First-principles data

TiC [Fm-3m, cubic], bound O–vacancy pair, with the vacancy on the Ti site, by PBEsol on rescaled r2SCAN geometries (remark: not checked against measurements; the lone vacancy reconstructs, with host C displaced off the lattice sites) → log₁₀ c_v for 50% O trapping at 100 °C (c_v in vacancies per host atom) -47.5, log₁₀ c_v for 50% O trapping at 400 °C (c_v in vacancies per host atom) -26.2, log₁₀ c_v for 50% O trapping at 800 °C (c_v in vacancies per host atom) -16.3
ZrSi2 [Cmcm], O trapped at a vacancy of Si, the lowest of the inequivalent Si sites by r2SCAN (remark: not checked against measurements) → log₁₀ c_v for 50% O trapping at 100 °C (c_v in vacancies per host atom) -15.5, log₁₀ c_v for 50% O trapping at 400 °C (c_v in vacancies per host atom) -8.8, log₁₀ c_v for 50% O trapping at 800 °C (c_v in vacancies per host atom) -5.7
Ti3SiC2 [P6_3/mmc, hexagonal], bound O–vacancy pair, with the vacancy on the C site, by r2SCAN (remark: not checked against measurements; the lowest interstitial has a host atom off its site, which may take a high barrier to reach) → log₁₀ c_v for 50% O trapping at 100 °C (c_v in vacancies per host atom) -46.2, log₁₀ c_v for 50% O trapping at 400 °C (c_v in vacancies per host atom) -25.6, log₁₀ c_v for 50% O trapping at 800 °C (c_v in vacancies per host atom) -16.0
TaB2 [P6/mmm], O trapped at a vacancy of B by PBEsol on rescaled r2SCAN geometries (remark: not checked against measurements; the real crystal is probably full of vacancies, unlike this ideal one) → log₁₀ c_v for 50% O trapping at 100 °C (c_v in vacancies per host atom) -10.4, log₁₀ c_v for 50% O trapping at 400 °C (c_v in vacancies per host atom) -6.1, log₁₀ c_v for 50% O trapping at 800 °C (c_v in vacancies per host atom) -4.1
CoSi2 [Fm-3m, cubic], bound O–vacancy pair, with the vacancy on the Co site, by r2SCAN+rVV10 on rescaled r2SCAN geometries (remark: not checked against measurements) → log₁₀ c_v for 50% O trapping at 100 °C (c_v in vacancies per host atom) -16.4, log₁₀ c_v for 50% O trapping at 400 °C (c_v in vacancies per host atom) -9.1, log₁₀ c_v for 50% O trapping at 800 °C (c_v in vacancies per host atom) -5.7